DFT results

Au1 Cu1 O1 (space group No. 67), Zn substituting for Au, substituted fraction x = 1/8 by LDA -> calculated energy gap between occupied and unoccupied states 0.000 eV